{"compound": "gaseous Hf(NMe2)(OH)3", "system": "name: (dimethylamido)trihydroxohafnium", "method": "G0W0@ωB97X-D3(BJ)//ωB97X-D3(BJ)", "remark": "not checked against measurements", "binding energy of occupied level 13 (counted from the highest, with levels of like energy grouped) [eV]": 19.7, "binding energy of occupied level 14 (counted from the highest, with levels of like energy grouped) [eV]": 22.6, "binding energy of occupied level 15 (counted from the highest, with levels of like energy grouped) [eV]": 26.9, "binding energy of occupied level 16 (counted from the highest, with levels of like energy grouped) [eV]": 29.8}
{"compound": "MgO", "space_group": "#225", "system": "niobium dopant on a magnesium site (Nb_Mg), total magnetic moment 1 μB for q = +2 and 2 μB for q = +1", "method": "HISS", "remark": "such values missed their lab check", "relaxation energy (charge +2, from the geometry of charge +1) [eV]": 1.34, "Huang Rhys factor (charge +2, from the geometry of charge +1)": 16, "effective phonon energy (charge +2, along the +2/+1 configuration coordinate) [meV]": 83, "relaxation energy (charge +1, from the geometry of charge +2) [eV]": 1.37, "Huang Rhys factor (charge +1, from the geometry of charge +2)": 17, "effective phonon energy (charge +1, along the +2/+1 configuration coordinate) [meV]": 80}